Simulation summary

With PBEsol, we obtain for Si: the Si(001) surface with 2 Br and 1 H added, and 2 Si removed, structure aac9a6 an E − E_initial of -2.45 eV.

With PBEsol, we obtain for HfO2: monoclinic HfO2 with 1 F and 2 H added, and 1 O removed, in charge state +1, structure dd9aef an E − E_initial of 0.26 eV.